Simulation summary

DFT (r2SCAN) gives CeHgN2 (R-3m) (temperature: 300) a lattice thermal conductivity in its best direction at 300 K by the Boltzmann equation in r2SCAN of 28.53 W/(m K), a lattice thermal conductivity in its worst direction at 300 K by the Boltzmann equation in r2SCAN of 15.04 W/(m K), a ratio of the best direction's lattice thermal conductivity to the worst's at 300 K by the Boltzmann equation in r2SCAN of 1.90, a mean lattice thermal conductivity with one isotope of each element at 300 K by the Boltzmann equation in r2SCAN of 19.77 W/(m K), a mean width of the phonons, as a share of their frequency, at 300 K by the Boltzmann equation in r2SCAN of 2.1 % and a share of the lattice thermal conductivity that is tunnelling between modes at 300 K by the Boltzmann equation in r2SCAN of 1 %.